Calculated properties

When NiSi2 on BP(001) is calculated with r²SCAN with HSE06 band edges (remark: this method failed a lab check: a barrier's change between two contacts on one III–V crystal; this method failed a lab check: a barrier's change between two nitrides or other such compounds on Si or Ge), the n-SBH is 1.16 eV and the p-SBH is 0.78 eV.